DFT results

r2SCAN run on L12 LaPb3 (Pm-3m, cubic) finished: g(EF) = 0.74 per eV per atom
r2SCAN run on Ca3Ir4Al7 (C2/m, monoclinic) finished: g(EF) = 0.41 per eV per atom
r2SCAN run on LiYbGaF6 (P-31c, trigonal) finished: g(EF) = 0.34 per eV per atom
r2SCAN run on TbIr2Ge2 (P4/nmm) finished: g(EF) = 0.45 per eV per atom
r²SCAN+rVV10 run on ZnInBi (F-43m, cubic) finished: g(EF) = 0.11 per eV per atom
r2SCAN run on LaPd5Sn (P4/mmm) finished: g(EF) = 0.17 per eV per atom
r2SCAN run on CuMn4GaSe8 (F-43m) finished: g(EF) = 0.37 per eV per atom
r2SCAN run on discandium carbide (Sc2C) (P-31m, trigonal) finished: g(EF) = 0.62 per eV per atom
r2SCAN run on Nb4MnRu5 (C2/m, monoclinic) finished: g(EF) = 0.69 per eV per atom
r2SCAN run on Mo9NiSi6 (I-42m, tetragonal) finished: g(EF) = 0.52 per eV per atom
r2SCAN run on ScMg2HfPd4 (R-3m, rhombohedral) finished: g(EF) = 0.60 per eV per atom
r2SCAN run on LaNi9Zn2 (P4/mbm) finished: g(EF) = 0.85 per eV per atom
r2SCAN run on Ca3Pd7Cu2 (R-3m) finished: g(EF) = 0.36 per eV per atom
r2SCAN run on La2NiP2 (P63/mmc, hexagonal) finished: g(EF) = 0.27 per eV per atom
r2SCAN run on La2Cr2Si2N (C2/m, monoclinic) finished: g(EF) = 0.20 per eV per atom
r2SCAN run on LaY4P5 (Immm, orthorhombic) finished: g(EF) = 0.065 per eV per atom
r2SCAN run on Sc2NiCu (P4/mmm) finished: g(EF) = 0.73 per eV per atom
r2SCAN run on VNi14Ge (P4/mmm, tetragonal) finished: g(EF) = 1.18 per eV per atom
r2SCAN run on Cu2PtSi (Immm, orthorhombic) finished: g(EF) = 0.26 per eV per atom
r2SCAN run on Ca2PdAu3Ga4 (P-4m2, tetragonal) finished: g(EF) = 0.40 per eV per atom
r2SCAN run on Ti5S4 (I4/m, tetragonal) finished: g(EF) = 0.82 per eV per atom
r2SCAN run on Cr2Ni9Sn (P4/mmm, tetragonal) finished: g(EF) = 0.97 per eV per atom
r2SCAN run on CrFe3Pd6 (P21/m) finished: g(EF) = 0.66 per eV per atom
r2SCAN run on SrCu9Sn4 (I4/mcm, tetragonal) finished: g(EF) = 0.18 per eV per atom